hydroxylated hexagonal La2O3(0001), with 10.0 OH per nm², band of the Mo-O stretch of O bonded to Mo (one mode per cell) at the reacting site after the step O-H* + MoO2Cl2 → O-MoO2Cl* + HCl, 1.2 nm² cell | rev-vdW-DF2 (remark: such values missed their lab check in r2SCAN+rVV10; one of several forms of this termination; the product may have lower forms) | band position (harmonic approximation): 948 1/cm
InAlP2 (P-4m2), interstitial B | r²SCAN with HSE06 band edges (remark: a charge may not be stable; a lower state may be missing) | (2-/-) charge transition level above the VBM: 2.16 eV | (2-/-) charge transition level below the CBM: 0.10 eV